First-principles data

1. Mn₂FeNi₃ (space group Pmmm, orthorhombic): GGA-PBEsol formation energy from the elements 0.02 eV/atom